Rh₂FeS₄ (P-1), uniaxially strained by +1% along [001] by HSE06 -> magnetization M 0.00 μB per atom
Pb₄SnSe₅ (R-3m) by r²SCAN -> lattice parameter a 4.347 Å, length of lattice vector c 53.26 Å, D_calc 7.674 g/cc, mean NN distance 3.067 Å, shortest Sn–X distance (X in the first shell) 3.027 Å, d_max from Sn to its first coordination shell 3.027 Å